Calculated properties

Q: What does r2SCAN+rVV10 give for an adatom of Si on free-standing monolayer MoSi2N4?
A: The most stable charge state for EF at midgap is 0.00 e.